Computed values

- monoclinic HfO2 [P21/c], Mg on Hf's site next to Y on Hf's site, charge 0, spin 1/2, about C1 symmetry: r²SCAN on HSE06 geometries summed spin population Σρ(Hf) -0.02 electrons, summed spin population Σρ(Mg) 0.00 electrons, summed spin population Σρ(O) 1.02 electrons, summed spin population Σρ(Y) 0.00 electrons